Calculated properties

ωB97X-D3(BJ) run on gaseous NbCl4(NEtMe)⁺, doublet, cation of: tetrachloro(ethylmethylamido)niobium (remark: the ion is at best metastable) finished: Hirshfeld charge on the Nb atom = 0.79 e, least positive Hirshfeld charge on one Cl atom = -0.10 e, most positive Hirshfeld charge on one Cl atom = -0.02 e, Hirshfeld charge on the ethylmethylamido ligand = 0.45 e, Hirshfeld spin population on the Nb atom = -0.02, lowest Hirshfeld spin population on one Cl atom = 0.00